Computed values

crystal; symmetry; system; functional; remark; result
amorphous In-Ga-Zn oxide (In:Ga:Zn = 1:1:2); -; "O atom (bonded to 1 In, 1 Ga and 2 Zn; 3.23 Å from the defect) at interstitial H (charge -1; as H on metal; nearest metals Zn at 1.7 Å, Zn at 1.9 Å, In at 2.2 Å, Zn at 2.7 Å and Ga at 3.5 Å)"; HSE06 on r2SCAN geometries; "such values missed their lab check; a learned potential made the glass; usually not the lowest form at this charge"; quadrupole coupling C_Q of ¹⁷O 3.86 MHz
low-density amorphous structure of InGaZnO4 at 5.24 grams per cubic centimetre; -; "O atom (bonded to 2 Ga and 1 Zn; 2.99 Å from the defect) at an O vacancy (charge +2; the missing O was bonded to 1 In, 1 Ga and 1 Zn; nearest metals Zn at 2.2 Å, Ga at 3.0 Å, Zn at 3.4 Å, In at 3.4 Å and Zn at 3.4 Å)"; DFT (r2SCAN); "such values missed their lab check; a learned potential made the glass; the structure isn't a minimum in HSE06; includes a lasting rearrangement of the glass"; "quadrupole coupling C_Q of ¹⁷O 6.32 MHz; field-gradient asymmetry η 0.32"
He + Pb system (two neutral atoms in free space); -; lowest state identified, atoms colliding head-on, vs. initial relative kinetic energy; scalar-relativistic r2SCAN; "not checked against measurements; lacks spin-orbit coupling, which matters here"; "distance of closest approach (at 1 eV) 1.817 Å; distance of closest approach (at 3 eV) 1.545 Å; distance of closest approach (at 10 eV) 1.247 Å; distance of closest approach (at 30 eV) 0.984 Å; distance of closest approach (at 100 eV) 0.709 Å"
interstitial Cl in amorphous In-Ga-Zn oxide (In:Ga:Zn = 1:2:1); -; charge -1, as a chloride ion, with Cl bonded to Ga at 2.28 Å, In at 2.57 Å; DFT (r2SCAN); a learned potential made the glass; "highest harmonic wavenumber of the defect's atoms, with the host held 309 cm-1; Bader charge of that Cl -0.65 e"
Rh_3/Si0.5Ge0.5(100)-(2×1) with each surface dimer atom capped by one H; -; lowest-energy configuration found, surface reaction allowed; r2SCAN+rVV10; "this method missed its lab check; an atom lies within the surface; it reacts with the surface, and a lower structure may well be missing"; "binding energy per atom against isolated adatoms (positive if bound) 0.26 eV; energy per atom relative to the bulk metal 0.83 eV; binding energy per atom against free atoms (positive if bound) 4.96 eV"
non-crystalline Hf2Si2O5N2; -; reaction Si-N + H2O → Si-OH + H-N of one molecule with one Si-N bond, at one 1.69 Å bond picked as typical, with the attacked Si bonded to 2 O and 2 N, and the leaving N to 3 Si at angles of 120° and 151° to the bond, with the molecule beside it, before it reacts; r2SCAN+rVV10; "a learned potential made the glass; other bonds change too"; "distance from the attacked Si to the leaving N 1.69 Å; distance from the attacked Si to the molecule's O 4.66 Å; distance from the molecule's O to the transferred H 1.01 Å; distance from the leaving N to the transferred H 3.49 Å"
tetragonal (P42/nmc) Hf0.5Zr0.5O2 with Ge on 9.38% of the cation sites; -; stress-free, one quasi-random Zr15Hf14Ge3O64 cell; r2SCAN+rVV10; "this method missed its lab check; the tetragonal cell is distorted, and is tetragonal only on average; functionals disagree widely"; "mean static permittivity (at fixed strain) 43.6; lowest principal static permittivity (at fixed strain) 18.0; middle principal static permittivity (at fixed strain) 47.3; highest principal static permittivity (at fixed strain) 65.5"
Fe + Bi system (two neutral atoms in free space); -; lowest-lying state found, measured from the free-atom dissociation limit; scalar-relativistic ωB97M-V; "not checked against measurements; lacks spin-orbit coupling, which matters here"; "interaction energy (1.6 Å apart) 15.12 eV; interaction energy (1.8 Å apart) 5.525 eV; interaction energy (2 Å apart) 1.379 eV; interaction energy (2.2 Å apart) -0.340 eV; interaction energy (2.4 Å apart) -0.948 eV"
β-Si3N4; P63/m; C on Si's site next to interstitial H, charge -3, C1 symmetry, local vibrational mode: the highest of 3 found about its light atoms, mainly a stretch of C-H; DFT (r2SCAN); further local modes may be missing; "isotope shift of the harmonic wavenumber (D in place of the defect's H) -864.0 cm-1; harmonic H/D wavenumber ratio (D in place of the defect's H) 1.363; isotope shift of the harmonic wavenumber (¹³C in place of ¹²C at the defect's C) -9.1 cm-1"
gas-phase dissociative ionization e⁻ + disilazane → NSi2H6⁺ (rearranged) + H + 2 e⁻; -; -; CCSD(T)//ωB97X-D3(BJ); not checked against measurements; thermochemical threshold energy at 0 K 10.46 eV
dissociation of adsorbed CH3OH into adsorbed CH3O and an adsorbed H atom on Si-terminated PtSi(011) (axes b < a < c); -; -; harmonic transition-state theory on RPBE//rev-vdW-DF2; -; "log10 of the forward rate constant in s⁻¹ (200 °C) 10.3; log10 of the forward rate constant in s⁻¹ (300 °C) 10.7; log10 of the forward rate constant in s⁻¹ (400 °C) 11.0; log10 of the backward rate constant in s⁻¹ (300 °C, per site at unit coverages) -3.7; log10 of the reaction probability per collision from the gas (300 °C) -4.0"
gas-phase reaction BBr3(C2H4) → BBr3 + C2H4; -; -; PBE0-D3(BJ); "this method missed its lab check; a ligand is only loosely held"; "bond dissociation enthalpy at 298 K 6.9 kJ/mol; reaction entropy at 298 K and 1 bar 106 J/(mol K)"